DFT results

PBEsol run on polar orthorhombic (Pca21) ZrO2 with Sn on 6.25% of the cation sites, epitaxial constraint: polar phase (001), biaxial strain 0%, orientation of lowest energy for this phase, 1 SQS, Zr30Sn2O64 (remark: not checked against measurements) finished: shortest edge length of the pseudo-cubic unit cell = 5.048 Å, b_pc (a_pc ≤ b_pc ≤ c_pc) = 5.074 Å, longest pseudocubic lattice parameter = 5.263 Å
LDA run on Al-doped m-ZrO2 (P21/c, 6.25% cation substitution, 1.56% of O sites vacant for charge compensation, dopants filling successive cation planes normal to the polar-phase c axis), relaxed lattice, Zr30Al2O63 simulation cell (remark: not checked against measurements) finished: shortest edge length of the pseudo-cubic unit cell = 5.074 Å, b_pc (a_pc ≤ b_pc ≤ c_pc) = 5.146 Å, longest pseudocubic lattice parameter = 5.240 Å
LDA run on antipolar orthorhombic Pbca Hf0.5Zr0.5O2, epitaxial constraint: polar phase (011), biaxial strain +1%, orientation of lowest energy for this phase, 1 SQS, Hf16Zr16O64 (remark: not checked against measurements) finished: shortest edge length of the pseudo-cubic unit cell = 4.971 Å, b_pc (a_pc ≤ b_pc ≤ c_pc) = 5.026 Å, longest pseudocubic lattice parameter = 5.250 Å
PBEsol run on antipolar Pbca-Hf0.5Zr0.5O2 with 6.25% of the host cations replaced by calcium and 3.12% of the oxygen sites left vacant to compensate, epitaxial constraint: polar phase (001), biaxial strain -2%, orientation of lowest energy for this phase, 1 SQS, Hf15Zr15Ca2O62 (remark: not checked against measurements) finished: shortest edge length of the pseudo-cubic unit cell = 4.939 Å, b_pc (a_pc ≤ b_pc ≤ c_pc) = 5.144 Å, longest pseudocubic lattice parameter = 5.263 Å
LDA run on antipolar orthorhombic Pbca Hf0.5Zr0.5O2 with cation fractions of 3.12% calcium and 3.12% tungsten, zero pressure, one Hf15Zr15CaWO64 SQS (remark: not checked against measurements) finished: shortest edge length of the pseudo-cubic unit cell = 4.970 Å, b_pc (a_pc ≤ b_pc ≤ c_pc) = 5.021 Å, longest pseudocubic lattice parameter = 5.193 Å
r²SCAN run on charge-compensated K-doped tetragonal Hf0.5Zr0.5O2 (P42/nmc) with K on 6.25% of cation sites and vacancies on 4.69% of O sites, zero pressure, one Hf15Zr15K2O61 SQS (remark: not checked against measurements; the tetragonal cell is distorted, and is tetragonal only on average) finished: shortest edge length of the pseudo-cubic unit cell = 5.126 Å, b_pc (a_pc ≤ b_pc ≤ c_pc) = 5.130 Å, longest pseudocubic lattice parameter = 5.173 Å
r²SCAN+rVV10 run on antipolar Pbca-Hf0.5Zr0.5O2 with 6.25% of the host cations replaced by magnesium and 3.12% of the oxygen sites left vacant to compensate, epitaxial constraint: polar phase (001), biaxial strain +2%, orientation of lowest energy for this phase, 1 SQS, Hf15Zr15Mg2O62 (remark: not checked against measurements) finished: shortest edge length of the pseudo-cubic unit cell = 4.943 Å, b_pc (a_pc ≤ b_pc ≤ c_pc) = 5.146 Å, longest pseudocubic lattice parameter = 5.324 Å
r²SCAN run on antipolar orthorhombic Pbca HfO2 with cation fractions of 3.12% yttrium and 3.12% phosphorus, zero pressure, one Hf30YPO64 SQS (remark: not checked against measurements) finished: shortest edge length of the pseudo-cubic unit cell = 5.014 Å, b_pc (a_pc ≤ b_pc ≤ c_pc) = 5.090 Å, longest pseudocubic lattice parameter = 5.251 Å
PBEsol run on Ba-doped polar orthorhombic ZrO2 (Pca2₁) with Ba on 6.25% of cation sites and charge-compensating vacancies on 3.12% of O sites, epitaxial constraint: polar phase (111), biaxial strain -2%, orientation of lowest energy for this phase, 1 SQS, Zr30Ba2O62 (remark: not checked against measurements) finished: shortest edge length of the pseudo-cubic unit cell = 5.017 Å, b_pc (a_pc ≤ b_pc ≤ c_pc) = 5.103 Å, longest pseudocubic lattice parameter = 5.263 Å
r²SCAN run on HfO2:Y,V (6.25 and 6.25 cat%, respectively) in the monoclinic P21/c phase, zero pressure, one Hf28Y2V2O64 SQS (remark: not checked against measurements) finished: shortest edge length of the pseudo-cubic unit cell = 5.111 Å, b_pc (a_pc ≤ b_pc ≤ c_pc) = 5.161 Å, longest pseudocubic lattice parameter = 5.341 Å
PBEsol run on centrosymmetric orthorhombic (Pbcn) HfO2 with Sr dopants on 3.12% and W dopants on 3.12% of the metal sites, zero pressure, one Hf30SrWO64 SQS (remark: not checked against measurements) finished: shortest edge length of the pseudo-cubic unit cell = 4.927 Å, b_pc (a_pc ≤ b_pc ≤ c_pc) = 5.199 Å, longest pseudocubic lattice parameter = 5.695 Å
r²SCAN run on centrosymmetric orthorhombic (Pbcn) Hf0.5Zr0.5O2 with Sc dopants on 6.25% and W dopants on 3.12% of the metal sites, zero pressure, one Zr15Hf14Sc2WO64 SQS (remark: not checked against measurements) finished: shortest edge length of the pseudo-cubic unit cell = 4.933 Å, b_pc (a_pc ≤ b_pc ≤ c_pc) = 5.223 Å, longest pseudocubic lattice parameter = 5.730 Å